compound, space group, case, method, remark, surface energy [J/m2]
ZnPCl, P63/mmc, (11-20) surface, DFT-r2SCAN, may be polar, 0.2